BaCa2O3 [P3] | r²SCAN | atomic volume: 16.7 Å³/atom
As4CsSr4Y [P21/m, #11] | r²SCAN | atomic volume: 36.5 Å³/atom